Computed values

With r²SCAN, we obtain for CaGePd$_3$ (space group #99) an average volume per atom of 18.5 Å³ per atom.
With GGA-PBEsol, we obtain for CaInAlCl2F4 (space group C2) an ε$_s$ of 12.0.
Calculations on Pt2SeS3 (space group P-3m1) with rVV10 yield a highest zone-center phonon frequency of the computed cell of 318.2 cm-1 and a formation energy referenced to the P$\bar{3}$m1 phases of PtS$_2$ and PtSe$_2$ of 3.488 meV/atom.
With WC, we obtain for CuGa2AsS2 (space group I-4m2) a computed band gap of 0.00 eV.
Calculations on Cl$_2$MnO$_2$Pb$_2$ (space group #139) with sX-LDA yield a magnetic moment per atom of 0.71 Bohr magnetons per atom.
Calculations on CHf$_2$In (space group #160) with HSE yield an average volume per atom of 17.7 Å³ per atom.
Calculations on Be$_6$OS$_5$ (space group #157) (+1.6% biaxial strain in (0001), no Poisson relaxation) with r²SCAN yield a computed band gap of 3.97 eV.
Calculations on NaCaLaCl6 (space group P3) with GGA-PBEsol yield a computed band gap of 4.01 eV.
With LDA, we obtain for BeCd$_2$Te$_4$Zn (space group #160) (remark: doubtful: it includes the strain energy of another functional's geometry) a heat of formation of -0.29 eV per atom.
With HSE, we obtain for BiInSb2Te6 (space group Imm2) (remark: doubtful) a density of states N(E) averaged over approximately E$_F$ ± 0.2 eV of 0.395 states/eV per atom.
Calculations on ordered In$_{0.5}$Ga$_{0.5}$P$_{0.75}$As$_{0.25}$ (space group #115) with PET-OMAD-S (machine-learned potential) yield a heat of formation of -0.27 eV per atom.
Calculations on BaCu3B2 (space group P6/mmm) with PET-MAD-S 1.6 (machine-learned potential) yield a K$_0$ of 112 GPa.